{"formula": "VCrRuAl", "sg": "F-43m", "xc": "r²SCAN", "ω_p [eV]": 3.29, "RMS Fermi velocity [×10⁵ m/s]": 3.08, "product of electrical resistivity ρ and carrier mean free path λ [×10⁻¹⁶ Ω m²]": 15.7, "charge-current spin polarization P_j [%]": -100}